DFT results

PET-MAD-S 1.6 (machine-learned potential) run on ordered Hf0.5Zr0.5C in R-3m, +2% biaxial strain in the (0001) plane finished: lowest optical-branch frequency at the BZ center (negative for an imaginary mode) = 133.8 cm-1